Simulation summary

crystal & space group & system & method & work function [eV] \\
\hline
TaCu & R-3m & (11-20) surface, 8.4 Å film & DFT (PBE) & 3.75 \\
CHfNTi & R3m & (11-20) facet, 6.3 Å thick & r2SCAN meta-GGA & 3.28 \\
MoReS4 & - & free-standing 2D crystal & DFT (PBEsol) & 4.49 \\
SnMoS4 & Pmmn & sheet, 2 layers & DFT (PBE) & 5.95 \\